{"formula": "HfO2", "sg": "Pca21, #29", "case": "(F_O–Al_Hf) defect complex, charge +1, spin 1/2, on the O site with 3 Hf at a mean 2.10 Å, about C1 symmetry, nucleus: O with 1 Al at 1.89 Å and 2 Hf at 2.30 to 2.55 Å, with the most spin", "xc": "DFT-HSE06", "remark": "a lower, rearranged state exists; the electron may be partly the host's own", "isotropic ¹⁷O hyperfine constant A_iso [MHz]": -52.4, "¹⁷O anisotropic hfi parameter (A∥ − a)/2 [MHz]": -106, "¹⁷O quadrupole coupling constant [MHz]": -10.7, "electric field gradient asymmetry parameter": 0.42, "atomic spin population (Voronoi partitioning) [electrons]": 0.678, "spin-up minus spin-down s occupation in the atom's PAW sphere [electrons]": 0.011}
{"formula": "α-Al2O3", "sg": "R-3c, #167", "case": "(Si_Al–Cl_O) defect complex, charge +1, spin 1/2, about C1 symmetry, nucleus: O with 1 Si at 1.68 Å and 3 Al at 1.88 to 2.12 Å, 1.68 Å from the atom with the most spin", "xc": "DFT-HSE06", "remark": "this charge is never the stable one", "isotropic ¹⁷O hyperfine constant A_iso [MHz]": -94.2, "¹⁷O anisotropic hfi parameter (A∥ − a)/2 [MHz]": -8.57, "¹⁷O quadrupole coupling constant [MHz]": -2.81, "electric field gradient asymmetry parameter": 0.84, "atomic spin population (Voronoi partitioning) [electrons]": 0.055, "spin-up minus spin-down s occupation in the atom's PAW sphere [electrons]": 0.010}